First-principles data

| Crystal | Symmetry | Functional | Remark | Energy of mixing from ZnMoO4 and MgMoO4 in the P2/c structure [meV/atom] |
|---|---|---|---|---|
| monoclinic Mo$_4$Zn$_3$MgO$_{16}$ | C2 | B3PW91 | doubtful: it includes the strain energy of another functional's geometry | -0.219 |